DFT results

Crystal, Space group, System, Theory, Result
Hf2PtS5Se, P3m1, "Te substituting for Se, 1 in 4", HSE06+D3(BJ), calculated widest gap near the Fermi level 0.726 eV; calculated gap between filled and empty levels 0.726 eV
K₂CdSnS₄, C2, -, r²SCAN, calculated smallest direct gap 2.410 eV
SrCa₂Cu₉(100), C2/m, 4.2 Å thick layer, optB88-vdW, work function 2.9 eV
Ti₃RhIr₈, P2/m, -, PBEsol, elastic Debye temperature 438.1 K